{"compound": "amorphous SiO2 dried to 1.4 free OH per nm², with strained Si atoms exposed", "system": "HfCl4 adsorbed on a full inhibitor layer of butanethiol (bound by BuSH → C4H9S* + H*; 0.7 per nm²), lateral cell area: 1.45 nm²", "method": "optB88-vdW//r2SCAN+rVV10", "remark": "not checked against measurements; one patch of a glass that a learned potential made; the slab has a lower form", "molecular adsorption energy (negative if bound) [eV]": -1.05}